* amorphous InGaZnO4 (cooled at 270 K/ps), Ga atom (bonded to 4 O; 3.38 Å from the defect) at an O vacancy holding one H (charge +1; as H on metal; the missing O was bonded to 2 In and 1 Ga; nearest metals Ga at 1.9 Å, In at 2.3 Å, In at 2.6 Å, Zn at 2.8 Å and In at 3.1 Å): HSE06 on r2SCAN geometries (remark: such values missed their lab check; a learned potential made the glass) quadrupole coupling C_Q of ⁷¹Ga 15.6 MHz
* a-In–Ga–Zn–O with cation ratio In:Ga:Zn = 1:2:1, Ga atom (neighbours O at 1.85, 1.88, 1.89 and 1.92 Å; nearest metal Zn at 2.77 Å; 2.91 Å from the defect) at an O vacancy (charge +2; the missing O was bonded to 1 In and 2 Ga; nearest metals In at 1.8 Å, Ga at 2.1 Å, Ga at 2.9 Å, Zn at 3.2 Å and Ga at 3.3 Å): DFT-r2SCAN (remark: such values missed their lab check; a learned potential made the glass) quadrupole coupling C_Q of ⁷¹Ga 13.9 MHz, field-gradient asymmetry η 0.21
* a-In–Ga–Zn–O with cation ratio In:Ga:Zn = 1:1:2, Ga atom (bonded to 4 O; 2.23 Å from the defect) at an O vacancy (charge +2; the missing O was bonded to 2 Ga and 1 Zn; nearest metals Zn at 1.9 Å, Ga at 2.2 Å, Zn at 2.5 Å, Zn at 2.6 Å and Ga at 2.9 Å): DFT-r2SCAN (remark: such values missed their lab check; a learned potential made the glass; includes a lasting rearrangement of the glass) quadrupole coupling C_Q of ⁷¹Ga 29.8 MHz, field-gradient asymmetry η 0.33
* non-crystalline Ga-Zn oxide of metal composition Ga:Zn = 2:1, Ga atom (bonded to 4 O at 1.82 to 1.86 Å), melt-quench model no. 2, without defects: HSE06 on r2SCAN geometries (remark: such values missed their lab check; a learned potential made the glass) quadrupole coupling C_Q of ⁷¹Ga 7.8 MHz
* a-In–Ga–Zn–O with cation ratio In:Ga:Zn = 2:1:1, Ga atom (with a share of the trapped electrons; neighbours O at 1.82, 1.85 and 1.89 Å; nearest metal In at 2.89 Å; 1.63 Å from the defect) at an O vacancy (charge 0; the missing O was bonded to 2 In and 1 Ga; nearest metals Ga at 1.6 Å, In at 1.7 Å, In at 2.2 Å, Zn at 3.8 Å and In at 3.9 Å): HSE06 on r2SCAN geometries (remark: such values missed their lab check; a learned potential made the glass) quadrupole coupling C_Q of ⁷¹Ga 17.0 MHz, field-gradient asymmetry η 0.67
* a-In–Ga–Zn–O with cation ratio In:Ga:Zn = 2:1:3, Ga atom (bonded to 4 O; to 5 O without the defect; 2.43 Å from the defect) at an O vacancy (charge 0; the missing O was bonded to 1 In, 2 Ga and 1 Zn; nearest metals Ga at 1.5 Å, In at 1.9 Å, Zn at 2.0 Å, Ga at 2.4 Å and In at 3.2 Å): LAK on r2SCAN geometries (remark: such values missed their lab check; a learned potential made the glass) quadrupole coupling C_Q of ⁷¹Ga -26.0 MHz
* a-In–Ga–Zn–O with cation ratio In:Ga:Zn = 4:2:3, Ga atom (bonded to 5 O; 3.67 Å from the defect) at an O vacancy (charge +2; the missing O was bonded to 2 In and 2 Zn; nearest metals Zn at 2.3 Å, In at 2.5 Å, Zn at 2.6 Å, In at 3.1 Å and In at 3.3 Å): DFT-r2SCAN (remark: such values missed their lab check; a learned potential made the glass) quadrupole coupling C_Q of ⁷¹Ga 15.5 MHz, field-gradient asymmetry η 0.39
* amorphous In-Ga-Zn oxide (In:Ga:Zn = 1:3:2), Ga atom (bonded to 4 O; 2.67 Å from the defect) at an O vacancy holding two H (charge +2; as one H on metal and a hydroxyl; the missing O was bonded to 2 In and 1 Ga; nearest metals Ga at 1.9 Å, In at 2.1 Å, In at 2.2 Å, Ga at 3.2 Å and Ga at 3.2 Å): DFT-r2SCAN (remark: such values missed their lab check; a learned potential made the glass) quadrupole coupling C_Q of ⁷¹Ga 18.1 MHz, field-gradient asymmetry η 0.48
* Ga2O3 (amorphous), Ga atom (bonded to 5 O; 3.87 Å from the defect) at an O vacancy holding one H (charge -1; as H on metal; the missing O was bonded to 3 Ga; nearest metals Ga at 1.8 Å, Ga at 1.9 Å, Ga at 2.4 Å, Ga at 3.3 Å and Ga at 3.6 Å): HSE06 on r2SCAN geometries (remark: such values missed their lab check; a learned potential made the glass; metals trap two of the electrons, and in HSE06 such forms are almost never as stable as charge +1; the sign means little, as η is near 1) quadrupole coupling C_Q of ⁷¹Ga -16.9 MHz
* non-crystalline In-Ga oxide of metal composition In:Ga = 1:5, Ga atom (bonded to 4 O; to 6 O without the defect; 2.07 Å from the defect) at an O vacancy (charge 0; the missing O was bonded to 2 In and 2 Ga; nearest metals In at 2.0 Å, In at 2.0 Å, Ga at 2.1 Å, Ga at 2.5 Å and Ga at 3.1 Å): DFT-r2SCAN (remark: such values missed their lab check; a learned potential made the glass) quadrupole coupling C_Q of ⁷¹Ga 29.2 MHz, field-gradient asymmetry η 0.73
* a-In–Ga–Zn–O with cation ratio In:Ga:Zn = 3:2:1, Ga atom (bonded to 4 O; 3.05 Å from the defect) at an O vacancy holding two H (charge 0; as two H on metals; the missing O was bonded to 2 In, 1 Ga and 1 Zn; nearest metals Zn at 1.9 Å, Ga at 2.1 Å, In at 2.5 Å, In at 3.1 Å and In at 3.6 Å): DFT-r2SCAN (remark: such values missed their lab check; a learned potential made the glass; the sign means little, as η is near 1) quadrupole coupling C_Q of ⁷¹Ga -16.6 MHz, field-gradient asymmetry η 0.92
* amorphous In-Ga-Zn oxide (In:Ga:Zn = 2:1:2), Ga atom (bonded to 4 O; to 5 O without the defect; 2.12 Å from the defect) at an O vacancy (charge 0; the missing O was bonded to 1 In and 2 Ga; nearest metals Ga at 1.2 Å, In at 1.9 Å, Ga at 2.1 Å, Ga at 3.3 Å and Zn at 3.4 Å): DFT-r2SCAN (remark: such values missed their lab check; a learned potential made the glass; it may ionize in a larger cell; the sign means little, as η is near 1) quadrupole coupling C_Q of ⁷¹Ga 12.8 MHz, field-gradient asymmetry η 0.92
* amorphous In-Ga-Zn oxide (In:Ga:Zn = 1:3:6), Ga atom (bonded to 4 O; 3.37 Å from the defect) at interstitial H (charge -1; as a hydroxyl; nearest metals Ga at 2.3 Å, Zn at 2.4 Å, Zn at 2.5 Å, Zn at 2.6 Å and Zn at 2.6 Å): DFT-r2SCAN (remark: such values missed their lab check; a learned potential made the glass; metals trap two of the electrons, and in HSE06 such forms are almost never as stable as charge +1; includes a lasting rearrangement of the glass) quadrupole coupling C_Q of ⁷¹Ga -12.5 MHz, field-gradient asymmetry η 0.85
* non-crystalline Ga-Zn oxide of metal composition Ga:Zn = 5:1, Ga atom (bonded to 4 O; 3.27 Å from the defect) at an O vacancy holding two H (charge +2; as one H on metal and a hydroxyl; the missing O was bonded to 2 Ga and 2 Zn; nearest metals Ga at 1.8 Å, Zn at 2.2 Å, Ga at 2.3 Å, Zn at 2.5 Å and Ga at 3.2 Å): DFT-r2SCAN (remark: such values missed their lab check; a learned potential made the glass) quadrupole coupling C_Q of ⁷¹Ga 14.9 MHz, field-gradient asymmetry η 0.55
* amorphous Ga-Zn oxide (Ga:Zn = 1:1), Ga atom (bonded to 5 O at 1.87 to 2.00 Å), defect-free, quenched sample 2: DFT-r2SCAN (remark: such values missed their lab check; a learned potential made the glass) quadrupole coupling C_Q of ⁷¹Ga 18.6 MHz, field-gradient asymmetry η 0.48
* amorphous In-Ga-Zn oxide (In:Ga:Zn = 3:1:2), Ga atom (bonded to 5 O; 2.38 Å from the defect) at an O vacancy holding one H (charge -1; as H on metal; the missing O was bonded to 2 In and 1 Ga; nearest metals In at 2.0 Å, In at 2.3 Å, Ga at 2.4 Å, Ga at 3.0 Å and Zn at 3.5 Å): HSE06 on r2SCAN geometries (remark: such values missed their lab check; a learned potential made the glass; metals trap two of the electrons, and in HSE06 such forms are almost never as stable as charge +1) quadrupole coupling C_Q of ⁷¹Ga 21.8 MHz